First-principles data

According to PBE, Ba2O6TeZn [I4/mmm, no. 139] has a theoretical gap between filled and empty levels of 0.503 eV.

At the PBE level, N at the O position (next to 1 Ga) in GaO4TlZn [R3m, no. 160] (substitution level 1/16) shows a theoretical gap between filled and empty levels of 0.000 eV.

At the r2SCAN+rVV10 level, a neutral Se-on-Mo antisite (site 1 of 3) in WMo3Se8 [Pmm2] (24-atom cell) shows a theoretical gap between filled and empty levels of 0.000 eV.

According to rev-vdW-DF2, a neutral S vacancy in PdSeS [Pca21] (24-atom cell) has a theoretical gap between filled and empty levels of 0.000 eV.

At the PBE level, Sn at the Ga position in GaIn2Sb3 [Cm, no. 8] (substitution level 1/5) shows a theoretical gap between filled and empty levels of 0.000 eV.

According to PBEsol, a neutral N vacancy (site 4 of 4) in ordered Sc0.5In0.5N [P2/m, no. 10] (supercell of 24 atoms) has a theoretical gap between filled and empty levels of 0.000 eV.

According to HSE06@PBE, a neutral O vacancy (2-fold site) in GeHfO8Si2 [C2, no. 5] (supercell of 24 atoms) has a theoretical gap between filled and empty levels of 2.012 eV.

According to rev-vdW-DF2, a neutral Te self-interstitial in ordered W0.5Mo0.5Te2 [Pmma, no. 51] (supercell of 24 atoms) has a theoretical gap between filled and empty levels of 0.000 eV.

According to PBEsol, As2In3Sb [P1, no. 1] has a theoretical gap between filled and empty levels of 0.019 eV.

According to revPBE, Sn substituting for Sb in CsHgSb [P63/mmc] (25% Sn) has a theoretical gap between filled and empty levels of 0.000 eV.

According to LDA, P at the Te position (site 1 of 2) in Cd3SSeTe [P3m1, no. 156] (doped with 25% phosphorus) has a theoretical gap between filled and empty levels of 0.000 eV.

According to HSE06@PBE, N substituting for O (site 1 of 2) in Ga3AlO6 [R3] (8.33% N) has a theoretical gap between filled and empty levels of 2.198 eV, a net spin moment of the cell of 1 μB and a largest spin moment on one atom of 0.271 μB.

According to HSE06+D3(BJ), a neutral Cd vacancy in cubic perovskite CsCdF3 [Pm-3m] (40-atom cell) has a theoretical gap between filled and empty levels of 0.357 eV, a net spin moment of the cell of 2 μB and a largest spin moment on one atom of 0.169 μB.

At the rVV10 level, a neutral Mo vacancy (site 1 of 3) in Mo3SeTe7W [P3m1, no. 156] (supercell of 36 atoms) (remark: doubtful: the moment doesn't fit the electron count, so bands are partly filled on this k-mesh) shows a theoretical gap between filled and empty levels of 0.000 eV.

According to PBEsol, a neutral In antisite on the Sb site in AlAs3GaIn2Sb [Pm, no. 6] (supercell of 32 atoms) has a theoretical gap between filled and empty levels of 0.000 eV.

At the PBE level, Ti at the vanadium position (site 1 of 2) in C2NbTa2V [P3m1, no. 156] (doped with 16.7% titanium) shows a theoretical gap between filled and empty levels of 0.000 eV.

At the PBE level, In2Ga2As3Sb [Amm2] shows a theoretical gap between filled and empty levels of 0.000 eV.

According to PBE, a neutral Al-on-In antisite in In2AlSb3 [I-4m2] (30-atom cell) has a theoretical gap between filled and empty levels of 0.000 eV.

At the HSE06 level, As substituting for S (7-fold site) in K6ZnS4 [P63mc] (6.25% As) shows a theoretical gap between filled and empty levels of 1.202 eV, a net spin moment of the cell of 1 μB and a largest spin moment on one atom of 0.348 μB.

At the PBE level, a neutral Al-on-Co antisite in Mn2CoAl [F-43m] (32-atom cell) (remark: doubtful: the moment doesn't fit the electron count, so bands are partly filled on this k-mesh) shows a theoretical gap between filled and empty levels of 0.000 eV.

At the LDA level, In at the Sn position (site 2 of 2) in ordered Sn0.2Si0.3Ge0.5 [Cm, no. 8] (substitution level 1/6) shows a theoretical gap between filled and empty levels of 0.000 eV.

At the LDA level, CdSTe5Zn5 [P3m1, no. 156] shows a theoretical gap between filled and empty levels of 0.074 eV.

According to PBEsol, a neutral P antisite on the Ga site (site 2 of 3) in AlB2Ga3P6 [Pm, no. 6] (supercell of 24 atoms) has a theoretical gap between filled and empty levels of 0.000 eV.

According to HSE06@PBE, N at the C position in CO6Si2 [C2, no. 5] (substitution level 1/4) has a theoretical gap between filled and empty levels of 2.788 eV and a largest spin moment on one atom of 0.186 μB.